ordered Sc<sub>0.5</sub>In<sub>0.25</sub>Al<sub>0.25</sub>N (R-3m)
functional: DFT (r2SCAN)
formation energy: -1.4 eV/atom

CuAgPt<sub>2</sub> (P4mm)
functional: hybrid DFT (HSE06)
remark: doubtful: it includes the strain energy of another functional's geometry
formation energy: -0.1 eV/atom

HIrSSe (R3m)
functional: vdW-DF2
formation energy: -0.2 eV/atom

Sn<sub>3</sub>C<sub>5</sub> (P-43m)
functional: hybrid DFT (HSE06)
formation energy: 1.2 eV/atom